crystal, space group, system, theory, surface energy [J/m²]
Zr3S(100), I-4, 10.7 Å slab, DFT (r2SCAN), 1.74